| Crystal | Space group | Method | Remark | Density of states within about 0.2 eV of the Fermi level [states/eV per atom] |
|---|---|---|---|---|
| orthorhombic RhMoNb6 | Pmmm | DFT (PBEsol) | doubtful: the k-mesh, or the interpolation on it, may be too coarse | 0.621 |